DFT results

According to PBEsol, Li2NiIn (F-43m) (on the lattice of Li2PtIn) has a net magnetic moment of 0.00 μB per atom. According to r²SCAN+rVV10, stannite InMn₂CuSe₄ (uniaxially strained by -1% along [110]) has a net magnetic moment of 0.00 μB per atom. According to LDA, Ni₃Pt₂Co (Pmmm) (at a pressure of 4 GPa) has a net magnetic moment of 0.69 μB per atom. At the r²SCAN-L level, GaCu₂Mn (Fm-3m) (relaxed from Fm-3m) shows a net magnetic moment of 0.92 μB per atom. At the MS-B86bl level, NiPdFe₃Mn₃ (Cmcm) shows a net magnetic moment of 2.07 μB per atom. According to AM05+U, RuFeCa₃O₈ (R3m) has a net magnetic moment of 0.47 μB per atom. According to PBEsol, MgCoO2 (Pmmm) has a net magnetic moment of 0.00 μB per atom. According to HSE06, Co3Fe (Pmmn) has a net magnetic moment of 2.17 μB per atom. According to LDA, Ag₂Au₅Fe (I4/mmm) has a net magnetic moment of 0.40 μB per atom. According to PBEsol+D3(BJ)+U, HgEu (Pm-3m) (CsCl-type before relaxation) has a net magnetic moment of 3.59 μB per atom. According to r2SCAN, NiMnCo₂Fe₆ (P4mm) has a net magnetic moment of 2.45 μB per atom. At the r2SCAN level, PbFeCaSrO₆ (F-43m) shows a net magnetic moment of 0.40 μB per atom.